Computed values

formula; symmetry; method; result
Ag2GaBSe4; Ama2; r²SCAN; calculated energy band gap 0.0 eV
AgHgAl2O4; P-6m2; MACE-MPA-0 (machine-learned potential); average volume per atom 12 A^3/atom